Calculated properties

crystal, system, method, volume per cation site [Å³], mean in-plane stress (positive if tensile) [GPa]
"Ce-doped m-ZrO2 (P21/c), 12.5 cat% Ce", "+2% biaxial strain relative to the polar phase's (111) plane, lowest-energy orientation for this phase, one Zr28Ce4O64 SQS cell", r²SCAN+rVV10, 34.92, -1.0